Simulation summary

- (010)-oriented AuSe surface (C2/m, No. 12), 5.6 Å film: DFT-PBE (remark: doubtful: it includes the strain energy of another functional's geometry) surface energy 0.6 J/m2
- W₂Mo₂S₅Se₃ (Cm, No. 8), free-standing 2D crystal, 1 layer: HSE06@PBE (remark: doubtful) ionization potential 5.5 eV